La1 O9 Ta3 (space group P21/m), neutral lanthanum vacancy (V_{La}), in the lanthanum-rich limit by DFT-r2SCAN → unrelaxed formation energy E_f 16.35 eV, ΔM_tot 1 μ_B
hafnium disulfide (space group Fd-3m), native hafnium interstitial (Hf_{i}), optimal growth conditions for forming the defect by r2SCAN with HSE06 band edges (remark: Its formation energy is below zero at every Fermi level, so either the crystal takes up this defect in bulk, or a competing phase that would limit it isn't listed) → defect formation energy at mid-gap -2.90 eV
Al7 N8 Sc1 (space group Cm), neutral nitrogen vacancy (V_{N}), 4b lattice site, (x, y, z) = (0.03, 0.26, 0.18), N-rich chemical potential limit by DFT-r2SCAN → unrelaxed formation energy E_f 5.55 eV, ΔM_tot 1 μ_B
Cd1 Se2 Zn1 (space group P3m1), native selenium interstitial (Se_{i}) by r2SCAN+rVV10 with HSE06 band edges → full width at half maximum of the emission band at room temperature for electron capture at charge +1 0.30 eV